Calculated properties

| Compound | System | Method | Remark | Separation between the sodium atom and each of its 4 nearest phosphorus atoms [angstrom] | Na–P bond-stretching force constant (4 nearest P neighbours) [eV/Å²] |
|---|---|---|---|---|---|
| GaP | Na_Ga defect, charge -2 | HSE06 | its small supercell probably lowers the symmetry | 2.54 | 4.7 |